Calculated properties

[r2SCAN] Sr2NiN2 (I4/mmm, No. 139): calculated direct gap Eg^dir = 1.34 eV, calculated E_gap with SO coupling = 1.20 eV
[r²SCAN+rVV10] HfSnWSe6 (P1, No. 1): magnetization M = 0.0 Bohr magnetons per atom
[r2SCAN] GdIn3O6 (Pca21, No. 29): E_f = -2.3 eV per atom
[r²SCAN+rVV10] In2TiOBr4 (P4mm, No. 99): magnetization M = 0.0 Bohr magnetons per atom
[r2SCAN] Nd2Zr3N3 (P4/mmm, No. 123): E_f = -1.1 eV per atom
[r2SCAN] beta′-CuZn: calculated VBM–CBM gap = 0.0 eV [expt.: band gap = 0 eV (metallic, no gap)]
[r2SCAN] SrCrO2 (Cmcm, No. 63): ρ = 4.89 g/cm^3, ΔE vs. competing phases = 72 meV atom⁻¹, energy of cohesion = 5.23 eV per atom
[r²SCAN+rVV10] MnGeSi2N5 (P21/m, No. 11): E_f = -0.9 eV per atom
[r2SCAN] Er2MoO5 (P42/m, No. 84): ρ = 8.20 g/cm^3, ΔE vs. competing phases = 60 meV atom⁻¹
[r²SCAN+rVV10] Mn5PtAs2 (I4/mmm): average volume per atom = 16 A^3/atom
[r2SCAN] SrGaO (P4/nmm, No. 129): average volume per atom = 18 A^3/atom
[r2SCAN] Nd2TiVO6(0 0 1) surface (C2/c, No. 15) (remark: perhaps lowered by a distortion): E_surf = 1.4 J/m2